Task: estimate the DFT-HSE06 result for rock-salt SiC.
Answer: DOS within ~0.2 eV of EF 0.070 states/eV per atom

Task: estimate the DFT (LDA) result for tetragonal InRh2Fe in P4/mmm (under 6 GPa).
Answer: DOS within ~0.2 eV of EF 0.996 states/eV per atom, average Fermi velocity 2.056 10⁵ m/s, degree of spin polarisation around EF -73.29 % and maximum spin magnetic moment on a single atom 3.021 μB

Task: estimate the DFT-PBEsol result for orthorhombic ScSi in Pnma (using the TiSi cell parameters).
Answer: DOS within ~0.2 eV of EF 0.542 states/eV per atom

Q: What does r²SCAN+SOC give for tetragonal Bi4Pb2CdBe in I-4?
A: The DOS within ~0.2 eV of EF is 0.209 states/eV per atom.

Task: estimate the DFT-PBEsol result for TiMoCu6 in P4/mmm.
Answer: DOS within ~0.2 eV of EF 0.551 states/eV per atom, C11 307.9 GPa, C12 36.87 GPa, C13 134.4 GPa, C33 269.9 GPa and C44 84.56 GPa

Task: estimate the DFT-r2SCAN result for ZrRhPdCu in Pmmm (on the lattice of ZrRhPdAu).
Answer: DOS within ~0.2 eV of EF 0.293 states/eV per atom and average Fermi velocity 3.106 10⁵ m/s

Q: What does rVV10 give for rhombohedral InZr2N in R-3m (using the Ti2InN cell parameters)?
A: The DOS within ~0.2 eV of EF is 0.321 states/eV per atom and the average Fermi velocity is 4.747 10⁵ m/s.

Q: What does SCAN give for tetragonal Li3Te2 in P4mm?
A: The DOS within ~0.2 eV of EF is 0.401 states/eV per atom.

Task: estimate the DFT (LDA) result for orthorhombic InAu3 in Pmm2.
Answer: DOS within ~0.2 eV of EF 0.285 states/eV per atom and average Fermi velocity 11.46 10⁵ m/s

Q: What does v2-sregTM give for Heusler AlPd2Zr ((001)-plane biaxial strain: +3%)?
A: The DOS within ~0.2 eV of EF is 0.699 states/eV per atom and the average Fermi velocity is 3.607 10⁵ m/s.

Q: What does DFT-PBEsol give for tetragonal CuRuZrMg in P4mm (remark: doubtful)?
A: The DOS within ~0.2 eV of EF is 0.706 states/eV per atom and the average Fermi velocity is 3.106 10⁵ m/s.

Q: What does DFT-HSE06 give for GaIn3As4 in P2/m (at 1.5 GPa)?
A: The DOS within ~0.2 eV of EF is 0.269 states/eV per atom.

Task: estimate the DFT-r2SCAN result for tetragonal Pt2Ti in I4/mmm.
Answer: DOS within ~0.2 eV of EF 0.645 states/eV per atom, average Fermi velocity 3.246 10⁵ m/s, isotropically averaged Drude plasma energy 4.661 eV, intraband plasma energy for polarisation parallel to the basal plane 5.194 eV, bare c-axis plasma frequency ωp,c 3.349 eV and orientation-averaged ρλ product 11.95 10⁻¹⁶ Ω m²

Task: estimate the BEEF-vdW result for rhombohedral AuBa in R-3m (remark: doubtful).
Answer: DOS within ~0.2 eV of EF 0.597 states/eV per atom, average Fermi velocity 3.815 10⁵ m/s, isotropically averaged Drude plasma energy 2.686 eV and bare c-axis plasma frequency ωp,c 2.644 eV

Task: estimate the TPSS result for ScRh2NiB in P4/mmm.
Answer: DOS within ~0.2 eV of EF 0.060 states/eV per atom

Task: estimate the DFT-HSE06 result for hexagonal NiTaSi in P-6m2.
Answer: DOS within ~0.2 eV of EF 0.281 states/eV per atom and average Fermi velocity 4.435 10⁵ m/s

Task: estimate the DFT-HSE06 result for tetragonal V3ZrP2 in I4mm.
Answer: DOS within ~0.2 eV of EF 0.484 states/eV per atom, Voigt–Reuss–Hill shear modulus 82.44 GPa, VRH-averaged elastic modulus E 217.1 GPa, C11 244.1 GPa, C12 205.6 GPa and C13 129.9 GPa

Q: What does DFT-r2SCAN give for tetragonal ZnHfZr in I4mm?
A: The DOS within ~0.2 eV of EF is 0.744 states/eV per atom and the average Fermi velocity is 3.769 10⁵ m/s.

Q: What does r²SCAN+SOC give for monoclinic TiMo2HfN2 in Pm (using the HfZr2TiN2 cell parameters)?
A: The DOS within ~0.2 eV of EF is 0.665 states/eV per atom.

Task: estimate the DFT-PBEsol result for orthorhombic PtCoRuW in Pmmm (using the WRuCoNi cell parameters).
Answer: DOS within ~0.2 eV of EF 0.781 states/eV per atom, average Fermi velocity 3.304 10⁵ m/s and maximum spin magnetic moment on a single atom 0.000 μB

Q: What does rVV10 give for SrCuZnGa2 in I-4m2?
A: The DOS within ~0.2 eV of EF is 0.475 states/eV per atom.

Q: What does AM05 give for cubic Pt3W in Pm-3m?
A: The DOS within ~0.2 eV of EF is 1.591 states/eV per atom and the average Fermi velocity is 2.891 10⁵ m/s.

Task: estimate the DFT-HSE06 result for rhombohedral Mo2Si3C5 in R3m (+2% equibiaxial strain in (0001), other strain components zero).
Answer: DOS within ~0.2 eV of EF 0.249 states/eV per atom, total energy per atom referenced to zero strain 14.60 meV atom⁻¹ and mean in-plane stress σ∥ (positive = tensile) 10.21 GPa

Task: estimate the DFT-PBEsol result for Ta2V5 in I4/mmm.
Answer: DOS within ~0.2 eV of EF 1.532 states/eV per atom

Q: What does optB88-vdW give for hexagonal Ti in P6/mmm (under uniaxial strain of +0.75% in the [0001] direction)?
A: The DOS within ~0.2 eV of EF is 1.067 states/eV per atom, the average Fermi velocity is 2.258 10⁵ m/s, the total energy per atom referenced to zero strain is 0.603 meV atom⁻¹ and the applied uniaxial stress (σ > 0 for tension) is 1.625 GPa.

Task: estimate the DFT-HSE06 result for monoclinic MoNbGe4 in C2/m.
Answer: DOS within ~0.2 eV of EF 0.249 states/eV per atom

Task: estimate the DFT-HSE06 result for trigonal Ag2MgSrSi2 in P-3m1.
Answer: DOS within ~0.2 eV of EF 0.351 states/eV per atom, Voigt–Reuss–Hill shear modulus 34.04 GPa, VRH-averaged elastic modulus E 86.70 GPa, C11 140.6 GPa, C12 49.05 GPa and C13 32.25 GPa

Task: estimate the DFT-r2SCAN result for MgAuPdZn in F-43m.
Answer: DOS within ~0.2 eV of EF 0.300 states/eV per atom, average Fermi velocity 11.63 10⁵ m/s, isotropically averaged Drude plasma energy 8.419 eV and orientation-averaged ρλ product 8.318 10⁻¹⁶ Ω m²

Q: What does DFT (LDA) give for cubic V3Hf in Fm-3m?
A: The DOS within ~0.2 eV of EF is 1.837 states/eV per atom and the average Fermi velocity is 3.369 10⁵ m/s.

Q: What does DFT-r2SCAN give for tetragonal LaO2 in I4/mmm (using the LaN2 cell parameters)?
A: The DOS within ~0.2 eV of EF is 0.250 states/eV per atom, the average Fermi velocity is 8.070 10⁵ m/s, the isotropically averaged Drude plasma energy is 5.510 eV, the intraband plasma energy for polarisation parallel to the basal plane is 0.735 eV, the bare c-axis plasma frequency ωp,c is 9.487 eV and the orientation-averaged ρλ product is 13.45 10⁻¹⁶ Ω m².

Task: estimate the DFT-HSE06 result for tetragonal NiPtAuTa in I-4m2.
Answer: DOS within ~0.2 eV of EF 0.525 states/eV per atom and average Fermi velocity 3.041 10⁵ m/s

Q: What does optB88-vdW give for trigonal Al3CuAg2 in P3m1?
A: The DOS within ~0.2 eV of EF is 0.305 states/eV per atom.